Simulation summary

HSE06 hybrid DFT gives a Si dangling bond (backed by three C) with added OH near the interface of SiO2 on the polar faces of 4H-SiC (0.8 Å into the 4H-SiC from interface 1, the Si face, (0001), of 4H-SiC against SiO2) (remark: one site in one model; the site was built around H, so may be tight; a lower structure may be missing; not checked against measurements) an OH binding energy (positive = bound) vs. the free radical, charge state 0 before and after of 4.68 eV, a binding energy (positive if bound) relative to a free OH radical (Fermi level at the VBM of 4H-SiC) of 2.96 eV, a binding energy (positive if bound) relative to a free OH radical (Fermi level at mid-gap of 4H-SiC) of 4.53 eV and a binding energy (positive if bound) relative to a free OH radical (Fermi level at the CBM of 4H-SiC) of 4.60 eV.